MgCr2F12 (space group P-1)
functional: r2SCAN+rVV10
volume: 11.8 Å³/atom

Na₂Zn₂Se₃ (space group C2/c)
functional: hybrid DFT (HSE06)
calculated least direct gap: 2.61 eV

K₃AuSn₄ (space group Pmmn)
functional: DFT (r2SCAN)
formation energy: -0.39 eV/atom

CsCuZrSe₃ (space group Cmcm)
functional: DFT (r2SCAN)
bulk modulus: 36 GPa

YCu2Ga3 (space group P6/mmm), (11-21) surface
functional: the study of adsorption in HSE06+D4 (starting from r2SCAN+rVV10's structures)
adsorption energy of H by HSE06+D4: -0.316 eV

Mo3S7Cl4 (space group P21/c)
functional: hybrid DFT (HSE06)
calculated band gap: 2.73 eV

Y₇InCr₈Te₈O₄₈ (space group P1̄)
functional: r2SCANh
largest atomic moment: 2.43 μB
magnetisation: 0.00 T
lead of parallel spins over the best other order: -5 meV per magnetic atom

NaRhSe2 (space group R-3m)
functional: hybrid DFT (HSE06)
calculated least direct gap: 1.82 eV
calculated band gap with spin-orbit coupling: 1.48 eV

Sr₂Cr₃As₂O₂ (space group I4/mmm)
functional: DFT (r2SCAN)
formation energy: -1.56 eV/atom

Ba₂Pd₁₇ (space group R3̄m)
functional: DFT (r2SCAN)
bulk modulus: 126 GPa

TiNb₄C₄ (space group I4/m)
functional: DFT (r2SCAN)
remark: the magnetic order is undecided
largest atomic moment: 0.17 μB
magnetisation: 0.04 T
size of the spin polarisation at Fermi level: 2 %
lead of parallel spins over the best other order: -2 meV per magnetic atom

Cu₂CdSiTe₂S₂(100) (space group C2)
functional: DFT (r2SCAN)
surface energy: 0.27 J/m2

TmCrO4 (space group I41/amd)
functional: DFT (r2SCAN)
remark: 4f moments left out
magnetic moment: 0.17 μB/atom

Ni₂MnGa (space group I4/mmm)
functional: DFT (r2SCAN)
shear modulus: 70 GPa
Young's modulus: 183 GPa

Pd₄Se(112) (space group P4̄2₁c)
functional: the study of adsorption in HSE06 (starting from r2SCAN's structures)
remark: on one of two sides that nearly tie
adsorption energy of OH by HSE06: 0.50 eV
adsorption energy of O less that of OH by HSE06: 1.29 eV

MgPt4Au (space group Cmmm)
functional: DFT (r2SCAN)
formation energy: -0.37 eV/atom

CeNiPb (space group Pnma)
functional: DFT (r2SCAN)
largest atomic moment: 0.92 μB
magnetisation: 0.00 T
size of the spin polarisation at Fermi level: 0.00 %
lead of parallel spins over the best other order: -4 meV per magnetic atom

RuCd₃In₈Sn₄As₁₆ (space group I4̄m2)
functional: r2SCAN+rVV10
remark: the magnetic order is undecided
magnetic moment: 0.00 μB/atom

Bi7RhBr8 (space group P21/c)
functional: r2SCAN+rVV10
formation energy: -0.56 eV/atom

UPt₈(211) (space group I4/mmm)
functional: r2SCAN+rVV10
surface energy: 2.21 J/m2

NbAl2 (space group P63/mmc), (20-21) surface
functional: DFT (r2SCAN)
surface energy: 1.52 J/m2

hexagonal perovskite Ba₅Ta₄O₁₅(0001)
functional: the study of adsorption in HSE06+D4 (starting from r2SCAN's structures)
adsorption energy of CO by HSE06+D4: -0.35 eV

RaGe₇N₁₀ (space group Pc)
functional: DFT (r2SCAN)
magnetic moment: 0.00 μB/atom

Y3Te2 (space group Pnma)
functional: r2SCAN+rVV10
elongation of the equilibrium shape: 1.06
flatness of the equilibrium shape: 1.04
share of the equilibrium shape on its main form of face: 19 %
mean surface energy of the equilibrium shape: 0.976 J/m²
formation energy of a 5 nm particle: -1.064 eV per atom
sphericity of the equilibrium shape: 0.95

YPd₂P₂ (space group I4/mmm)
functional: DFT (LDA)
bulk modulus: 160 GPa

Ga4AsSe3 (space group I4/mmm)
functional: r2SCAN+rVV10
shear modulus: 39 GPa
Young's modulus: 100 GPa

YRu₂CP(110) (space group Cmcm)
functional: r2SCAN+rVV10
surface energy: 2.31 J/m2

Y2SiO4(CO3) (space group P-1)
functional: an optimally tuned hybrid (PBE-based, with a spin-orbit correction)
calculated excess of the least direct gap over the band gap, by the optimally tuned hybrid: 0.05 eV

Mg5CdO6 (space group C2/m)
functional: hybrid DFT (HSE06)
calculated band gap: 4.60 eV

Au₃AsS₄ (space group I4̄2m)
functional: DFT (r2SCAN)
magnetic moment: 0.00 μB/atom

nickel(II) sulfate (space group Cmcm)
functional: r2SCAN+rVV10
magnetic moment: 0.00 μB/atom

MgS (space group F-43m), (110) surface
functional: band alignment (HSE06, as a correction to r2SCAN+rVV10)
limiting barrier from GaAs by HSE06: 1.20 eV
barrier for holes from GaAs by HSE06 at the most stable face: 1.94 eV
barrier for electrons from GaAs by HSE06 at the most stable face: 1.20 eV